Computed values

Within RPBE//r2SCAN+rVV10, the reaction ZrBr* + F* + SiBr4(g) → ZrBr2* + SiFBr3(g) at the added Zr atom (originally bonded to 6 F) on β-ZrF4(100) bearing one additional ZrF4 unit (1.54 nm² supercell) (remark: not checked against measurements) is found to have a reaction energy of the ligand's uptake of 0.48 eV.